Crystal, Space group, System, Method, Remark, Surface energy γ [J/m^2], experiment
(100) In4GaNAs4 surface, I-4, film thickness 4.5 Å, r2SCAN, -, 1.04, -
TiMoSi, Pnma, "(001) surface, 4.0 Å film", r2SCAN, -, 2.58, -
Sc2Ni6Si, P-3m1, "(0001) surface, 21.2 Å film", SG4, doubtful: it includes the strain energy of another functional's geometry, 1.85, -
(001) SrTlO2Br surface, P21/m, film thickness 16.4 Å, HSE06, -, 0.46, -
(11-20) AuCrTe2 surface, R-3m, film thickness 3.9 Å, PBEsol, -, 0.42, -
RuNbO4, I41md, "(110) surface, 4.8 Å film", HSE06, doubtful: it includes the strain energy of another functional's geometry, 1.08, -
(311) Cr surface, Im-3m, film thickness 11.5 Å, r²SCAN+rVV10, -, 4.25, "Cr (Im-3m): mean surface energy = 2.3 J/m² (solid-vapor, at the melting point)"
(110) half-Heusler LuPtSb surface, -, film thickness 13.7 Å, PBEsol, -, 1.37, -